Computed values

## Sc3Zn3Ga2 (Cmcm)
r2SCAN meta-GGA results
electrons per atom (filled shells, Ga 4p): 3.2
band centre from the Fermi level (filled shells, Ga 4p): -2.65 eV